[transition-state theory on rev-vdW-DF2//r²SCAN+rVV10] α-cristobalite SiO2(101) with 4.9 OCH3 per nm², aniline adsorbed, 1.63 nm² cell, gas at 10 Pa (remark: not checked against measurements): lg θ_eq for molecular adsorption at 250 °C, with no reactions considered = -8.1